Computed values

Cs2AgPmI6 in P-3m1, No. 164 by r2SCAN+rVV10 → me* 0.82 m_e
LaSbO3 in P2_1/m, No. 11 by r2SCAN+rVV10 → me* 1.20 m_e
Bi2FeTiO6 in Pm, No. 6 by r2SCAN+U → me* 0.41 m_e
CaAl2As2 in R-3m by r2SCAN → me* 0.35 m_e
RaSr2As2 in P-3m1, No. 164 by r2SCAN+rVV10 → me* 0.69 m_e
LaOSe in I4/mmm, No. 139 by r2SCAN → me* 0.64 m_e
ordered Rb0.5K0.5S in P-62m, No. 189 by r2SCAN+rVV10 → me* 0.53 m_e
CaTe2O5 in Pbcn, No. 60 by r2SCAN → me* 1.00 m_e